Simulation summary

r²SCAN+rVV10 run on Si(100)-(2×1):H with one H on each dimer atom, etch step (*Ge)2(*GeH)SiH + H2O2(g) → (*Ge)(*GeH)SiH(OH) + *Ge(OH) (H2O2 breaking the Si-Ge back bond; Ge in place of three of the site's Si neighbours), simulation cell with a 1.18 nm² cross-section parallel to the surface finished: ΔZPE_ads (before reaction) = 0.03 eV, ΔZPE of reaction (separated reactants → product) = 0.07 eV